Calculated properties

We ran RPBE on r2SCAN geometries on Be$_{i}$ in C1 Nb1 (No. 225) (remark: not checked against measurements; the ideal crystal is unstable in this method) and found that its dissolution energy of Be, referenced to bulk Be is 2.76 eV.
When the transition state of the gas-phase ligand exchange MoF5 + SiH(CH3)3 → MoHF4 + SiF(CH3)3 (doublet path) is calculated with ωB97X-V, the forming Si–F bond length is 2.00 angstrom and the Mayer bond order (MBO) of the Si–F bond being formed is 0.40.
We ran transition-state theory on HSE06-D3(BJ)//r2SCAN+rVV10 on the reaction Sb(CH3)3(g) → Sb(CH3)2* + CH3* (dissociative adsorption) at the two atoms of one dimer (bare As and bare As) on clean β2(2×4) reconstruction of GaAs(001) (one of the top dimers, in-plane cell area 2.55 nm²) (remark: r2SCAN+rVV10 missed its lab check on barriers; a higher saddle may lie on the way; the adsorbed state is at another site) and found that its log10 of the rate constant in s⁻¹ from the adsorbed state at 400 °C is -11.6, its log10 of the rate constant in s⁻¹ from the adsorbed state at 550 °C is -7.2 and its log10 of the rate constant in s⁻¹ from the adsorbed state at 700 °C is -4.0.
When Al(CH$_{3}$)$_{2}$F* dissociation to Al(CH$_{3}$)$_{2}$* + F* on the RuAl(110) surface exposing both Al and Ru is calculated with optB88-vdW//rev-vdW-DF2 (remark: the same calculation in rev-vdW-DF2 missed its lab check), the activation barrier relative to the adsorbed reactant is 0.73 eV and the E$_{TS}$ relative to the gas-phase reactant is -1.04 eV.
When a two-atom system of uncharged Hf and Tl in free space (lowest state found, E(AB) − E(A) − E(B)) is calculated with scalar-relativistic Hartree-Fock (remark: not checked against measurements; lacks spin-orbit coupling, which matters here), the pair interaction energy at an interatomic distance of 1.2 Å is 137.9 eV, the pair interaction energy at an interatomic distance of 1.3 Å is 92.03 eV, the pair interaction energy at an interatomic distance of 1.4 Å is 62.39 eV, the pair interaction energy at an interatomic distance of 1.5 Å is 42.86 eV, the pair interaction energy at an interatomic distance of 1.6 Å is 29.77 eV and the pair interaction energy at an interatomic distance of 1.8 Å is 14.53 eV.
When wurtzite GaN with 16.7% Ca and 16.7% Zr on the cation sublattice ((0001)-oriented film at -2% biaxial strain, single Ga$_{32}$Ca$_{8}$Zr$_{8}$N$_{48}$ special quasirandom structure, monodomain) is calculated with DFT (PBEsol) (remark: not checked against measurements), the e$_{33}$ is 0.89 C/m², the e$_{31}$ is -0.71 C/m², the e$_{15}$ is -0.45 C/m² and the e31,f piezoelectric coefficient of a substrate-clamped film is -1.12 C/m².
We ran HSE06 on r2SCAN geometries on a Ga atom (bonded to 4 O at 1.83 to 1.96 Å) in amorphous Ga2O3 (defect-free, quenched sample 7) (remark: such values missed their lab check; a learned potential made the glass) and found that its quadrupole interaction constant C_Q of the ⁷¹Ga nucleus is 23.4 MHz.
When an ordered monolayer of the alcohol C12H26O (R-OH → RO* + H*, R = dodecyl, H* on a surface anion) on uncoated MgO(100) substrate (coverage 4.55 molecules nm⁻², 2 per surface cell) is calculated with rev-vdW-DF2 (remark: this kind of calculation missed its lab check; such tilts were far too large; protons moved, so the layer isn't quite the equation's product), the average chain tilt angle with respect to the surface normal is 39 deg.
When the surface step CH$_{3}$* + O* → CH$_{2}$* + OH* on the (100) face of iridium is calculated with harmonic transition-state theory on optB88-vdW//rev-vdW-DF2 (remark: the same calculation in rev-vdW-DF2 missed its lab check on barriers), the log10 k$_{b}$ (s⁻¹ per site, unit coverages) at 300 °C is 3.4.
When Ni$_{Zr}$ in monoclinic ZrO$_{2}$ (No. 14) (spin-polarized, total moment 2 μB at charge state -2 and 1 μB at charge state -3) is calculated with DFT (r2SCAN) (remark: one charge would lose its carrier to a band; the host also self-traps holes; such energies were too low in their lab check), the vertical photoluminescence energy for hole capture at charge -3 is 2.74 eV.
When the recoil ejection of WF from the surface of F/W(110) at a coverage of 3.5 atoms/nm² (kick along the outward normal to the group WF as a whole with ligands that it shared with its neighbours, which has 10 W-W and 1 F-W bonds to the surface and whose W lies 1.57 Å below the highest atom, 0.85 nm² cell at 0 K) is calculated with RPBE on r2SCAN geometries (remark: the same calculation in r2SCAN missed its lab check on differences between elements' cohesive energies), the unrelaxed removal energy of neutral WF (all atoms fixed) is 9.44 eV.
We ran hybrid DFT (HSE06) on the Ga$_{Al}$-Va$_{O}$ associate in θ-Al$_{2}$O$_{3}$ (No. 12) (charge +1, spin 1/2, on the Al site with 4 O at a mean 1.77 Å and the O site with 3 Al at a mean 1.83 Å, about Cs symmetry, nucleus: Al with 5 O at 1.83 to 1.96 Å, 3.36 Å from the atom with the most spin, mean of 2 alike) (remark: this charge is never the stable one; the isotropic part lacks core polarization) and found that its ²⁷Al isotropic hyperfine coupling constant is 16.1 MHz and its ²⁷Al anisotropic hyperfine constant b (A∥ = a + 2b) is 3.59 MHz.
We ran r2SCAN on HSE06 geometries on Ir$_{Zn}$ in wurtzite ZnO (charge +2, spin 1/2, about Cs symmetry, nucleus: Zn with 4 O at 1.94 to 2.01 Å, 3.5 Å from the atom with the most spin, mean of 2 alike) (remark: sensitive to the k-mesh) and found that its C$_{Q}$(⁶⁷Zn) is 18.4 MHz and its Voronoi atomic spin population ρ is 0.016 electrons.
When Th diffusion along the coincidence interface of Ir(111) with two sheets of graphene (13:16 interface supercell, layers twisted by 13.9°, graphene lattice strained -0.5% and -0.5%) is calculated with RPBE+D4 (remark: the same calculation in r2SCAN missed its lab check; an idealized interface; its electronic state is unsure; its dispersion energy is unsure), the E$_{m}$ of the Th–vacancy complex on Ir sites, ∥ [$\bar{1}$01] is 2.44 eV, the E$_{m}$ of the Th–vacancy complex on Ir sites, ∥ [1$\bar{2}$1] is 2.44 eV, the Th interstitial(cy) migration barrier along [$\bar{1}$01] is 2.49 eV and the Th interstitial(cy) migration barrier along [1$\bar{2}$1] is 2.49 eV.
When oxygen vacancy with incorporated chlorine near the interface between amorphous La$_{2}$O$_{3}$ and the amorphous SiO$_{2}$ beneath it (z = 1.8 Å into amorphous La$_{2}$O$_{3}$, with z = 0 at interface 1) is calculated with HISS (remark: one site in one model; the glass itself may hold the carrier; includes a wider rearrangement of the stack; the same calculation in HSE06 missed its lab check), the (+1/0) charge transition level above the a-La$_{2}$O$_{3}$ VBM is 5.06 eV and the (0/-1) charge transition level above the a-La$_{2}$O$_{3}$ VBM is 5.06 eV.
When solid Cr(tBu-dad)2 (crystal of discrete molecules packed in P$\bar{1}$, 4 f.u. in the primitive cell) is calculated with PBE0-D4//rev-vdW-DF2 (remark: the same calculation in rev-vdW-DF2 missed its lab check on differences between like compounds), the static energy of sublimation ΔE$_{sub}$, phonons and molecular vibrations excluded is 106.5 kJ mol⁻¹, the enthalpy of sublimation at 298 K, estimated as the static sublimation energy minus 2RT is 101.5 kJ mol⁻¹ and the DFT-D4 dispersion term in the electronic sublimation energy is 127.5 kJ mol⁻¹.